Simulation summary

## Si(100)-(2×1):H with one H on each dimer atom, etch step (*Si)2(*SiH)SiH + HCl(g) → (*Si)2(*SiH)SiCl + H2(g) (HCl replacing H), cell area 1.18 nm²
transition-state theory on HSE06-D3(BJ)//r2SCAN+rVV10 results
remark: r2SCAN+rVV10 missed its lab check on barriers
log10 of the rate of crossing the barrier in s⁻¹ (from the gas at 1 Torr, per free site, 25 °C): -14.5
log10 of the rate of crossing the barrier in s⁻¹ (from the gas at 1 Torr, per free site, 250 °C): -6.8
log10 of the rate of crossing the barrier in s⁻¹ (from the gas at 1 Torr, per free site, 600 °C): -2.6
log10 of the rate constant of crossing the barrier in s⁻¹ (from the adsorbed state, 25 °C): -8.7
log10 of the rate constant of crossing the barrier in s⁻¹ (from the adsorbed state, 250 °C): 0.3

## SiO2(101) surface in the α-cristobalite phase with a silanol number of 4.9 OH/nm² (single silanols), etch step (*O)SiF3 + COF2(g) → *OCOF + SiF4(g) (COF2 breaking the last Si-O back bond; once the site has reacted with 2 HF), in-plane cell area of 1.63 nm²
transition-state theory on RPBE//r2SCAN+rVV10 results
remark: r2SCAN+rVV10 missed its lab check on barriers
log10 of the rate of crossing the barrier in s⁻¹ (from the gas at 1 Torr, per free site, 25 °C): -64.8
log10 of the rate of crossing the barrier in s⁻¹ (from the gas at 1 Torr, per free site, 250 °C): -37.6
log10 of the rate of crossing the barrier in s⁻¹ (from the gas at 1 Torr, per free site, 600 °C): -22.9